{"compound": "C diffusion along the coincidence interface of Cu(111) with bcc Ta(110)", "system": "near-coincidence match 14:10, rotated through 10.2°, Ta layer strained in plane by 3.1% and -2.7%", "method": "r²SCAN", "remark": "this method missed its lab check; an idealized interface", "substitutional C energy relative to the most stable C site there [eV]": 0.35}
{"compound": "C diffusion along the coincidence interface of Ir(111) with Al-terminated α-Al₂O₃(0001)", "system": "3:1 coincidence cell, rotation angle 30°, Al₂O₃ strained by -1.1% and -1.1%", "method": "RPBE", "remark": "the same calculation in r2SCAN missed its lab check; an idealized interface; the cell's two interfaces act on each other across the thin layer", "substitutional C energy relative to the most stable C site there [eV]": 0.04, "energy difference between interstitial C and the most stable state of C there [eV]": 0.00}
{"compound": "C diffusion along the (21-31) twin boundary in hcp Ru", "method": "r²SCAN", "remark": "this method missed its lab check", "substitutional C energy relative to the most stable C site there [eV]": 1.32, "energy difference between interstitial C and the most stable state of C there [eV]": 0.00}